At the GGA-PBEsol level, monoclinic AsSbSTe2 (Cm) shows a formation enthalpy of 0.04 eV/atom.

At the GGA-PBEsol level, MnVPt6Ni (Fmm2) shows a formation enthalpy of -0.35 eV/atom.

At the r²SCAN level, Cs2TeI6 (Fm-3m) shows a formation enthalpy of -1.11 eV/atom.

At the BLYP level, cubic Ag3TlTiS4 (P-43m) shows a formation enthalpy of -0.70 eV/atom.

According to r²SCAN, trigonal Zr3NbGa2C2 (P-3m1) has a formation enthalpy of -0.81 eV/atom.

According to r²SCAN, tetragonal Y2CoNi4Ge3 (P-4m2) has a formation enthalpy of -0.63 eV/atom.

At the r2SCAN+rVV10 level, trigonal WVSTe3 (P3m1) (ferromagnetically ordered) shows a formation enthalpy of -0.40 eV/atom.

According to r²SCAN, rhombohedral MoPd (R-3m) has a formation enthalpy of 0.14 eV/atom.